| compound | space group | system | functional | result |
|---|---|---|---|---|
| hexagonal ScNb2B6 | P6/mmm, #191 | - | LDA | volume 9 Å³ per atom |
| monoclinic C6Br4O6Ru2 | C2/m, #12 | - | optB88-vdW | computed band gap 2.2 eV |
| orthorhombic ordered AlP0.6As0.4 | Imm2, #44 | - | GGA-PBEsol | formation energy per atom -0.5 eV per atom |
| tetragonal HfNi2Si2 | I4/mmm, #139 | - | TM | volume 13 Å³ per atom |
| tetragonal TaCu2 | I4/mmm, #139 | - | r²SCAN | volume 14 Å³ per atom |
| ScAgSe2 | R3m | - | r²SCAN | volume 24 Å³ per atom |
| monoclinic LiC2O2 | C2/m, #12 | - | HSE06 | lowest zone-center optical phonon frequency (negative if imaginary) 89.00 cm^-1 |
| cubic Ti2Rh6B | Fm-3m, #225 | - | LDA | mean density of states in a window of roughly ±0.2 eV centred on EF 0.553 states/eV per atom |
| infinite-layer LaNiO2 | - | biaxially strained by -1% in the (100) plane | MN15-L | magnetic moment per atom 0.2 Bohr magnetons per atom |
| cubic PdAl2 | Fm-3m, #225 | biaxially strained by +2.4% in the (001) plane | optPBE-vdW | volume 18 Å³ per atom |
| orthorhombic ScNi4Al | Cmmm, #65 | - | HSE03 | volume 13 Å³ per atom |
| MgNb2O6 | C2/m | on the lattice of MgV2O6 | MACE-MPA-0 (machine-learned potential) | lowest zone-center optical phonon frequency (negative if imaginary) 85.37 cm^-1 |